Li6CdGe3Te2Se4S4 [P1, #1]
functional: the study of doping limits (r2SCAN, against HSE06's band edges)
n-type Fermi-level pinning position below the conduction band edge: 0.39 eV
p-type doping limit above the VBM: 1.19 eV
lower of the two doping limits, each measured into the gap from its band edge: 0.39 eV

Mg15OsBr6Cl26 [C2/m]
functional: the study of doping limits (r2SCAN+rVV10, against HSE06's band edges)
n-type Fermi-level pinning position below the conduction band edge: 3.61 eV

HgMo2Te4 [P-3m1, #164]
functional: the study of doping limits (r2SCAN+rVV10, against HSE06's band edges)
n-type Fermi-level pinning position below the conduction band edge: -0.67 eV
p-type doping limit above the VBM: 0.24 eV

luzonite-type In0.25Ga0.75As
functional: the study of doping limits (r2SCAN+rVV10, against HSE06's band edges)
n-type Fermi-level pinning position below the conduction band edge: -0.58 eV
p-type doping limit above the VBM: -0.70 eV
lower of the two doping limits, each measured into the gap from its band edge: -0.70 eV